Simulation summary

DFT-r2SCAN gives RuAgTeO6 [P-31c, no. 163] a largest spin moment within a sphere of 1.43 μB. DFT-r2SCAN predicts that Au3Ca2Sb [Fmmm, no. 69] has an electrons per atom (filled shells, Au 5d) of 9.8, a band centre from the Fermi level (filled shells, Au 5d) of -4.58 eV, an electrons per atom (filled shells, Sb 5s) of 1.8, a band centre from the Fermi level (filled shells, Sb 5s) of -9.57 eV, an electrons per atom (filled shells, Sb 5p) of 4.4 and a band centre from the Fermi level (filled shells, Sb 5p) of -2.88 eV. DFT-r2SCAN gives Sr2N2Br [C2/c, no. 15] a volume of 21.3 Å³/atom. r2SCAN+rVV10 gives Rb2HgU3Se8 [P1] an energy of formation of -1.26 eV/atom. r2SCAN with spin–orbit coupling gives PaGaBaO5 [C2/c, no. 15] a valence spin splitting of 0.00 meV, a valence spin splitting coefficient α of 0.00 eV Å, a conduction spin splitting of 0.00 meV and a conduction spin splitting coefficient α of 0.00 eV Å. DFT-r2SCAN predicts that Pt2Zr3 [P4/mbm, no. 127] has a mean Bader basin volume (Zr) of 15.9 Å³ and a mean Bader basin volume (Pt) of 26.0 Å³. DFT-r2SCAN predicts that Pd17La2 [R-3m, no. 166] has a mean Bader charge (La) of 1.73 e and a mean Bader charge (Pd) of -0.20 e. DFT-r2SCAN predicts that BiSr3O6 [P2_1/c, no. 14] has a states at the Fermi level per eV per atom of its element (Sr 4d) of 0.034, a states at the Fermi level per eV per atom of its element (Bi 6s) of 0.001, a states at the Fermi level per eV per atom of its element (Bi 6p) of 0.004 and a states at the Fermi level per eV per atom of its element (O 2p) of 0.61. DFT-r2SCAN predicts that In2Pd2Rh4C [P4/mmm, no. 123] has a quadrupole coupling size (In) of 28.7 MHz, a highest NQR line (In) of 4.78 MHz, a field gradient Vzz (C) of -0.41 ×10²¹ V/m² and a field gradient's asymmetry (C) of 0.00. DFT-r2SCAN predicts that UMo6S8 [R-3] has an energy of formation of -1.01 eV/atom. r2SCAN with spin–orbit coupling gives MgGa2TeO6 [C2/c] a r2SCAN gap with the coupling of 3.41 eV. DFT-r2SCAN predicts that AlFe5Sc2B2 [P4/mbm, no. 127] has an energy of formation of -0.24 eV/atom. DFT-r2SCAN predicts that Sn7Cu2Ba3 [Cmmm, no. 65] has a states at the Fermi level per eV per atom of its element (Ba 5d) of 0.40, a states at the Fermi level per eV per atom of its element (Cu 3d) of 0.10, a states at the Fermi level per eV per atom of its element (Sn 5s) of 0.054 and a states at the Fermi level per eV per atom of its element (Sn 5p) of 0.40. r2SCAN+rVV10 predicts that TlCsAsH [P3m1, no. 156] has a mean electron mass of 0.30 m_e. r2SCAN+rVV10 gives C10H10MnN4O10 [P2_1/c, no. 14] an other spins edge below the valence band top of 1.96 eV and an other spins edge above the conduction band bottom of 0.01 eV. DFT-r2SCAN gives ZnGa4Sn [P6/mmm] a states at the Fermi level of 0.42 per eV per atom.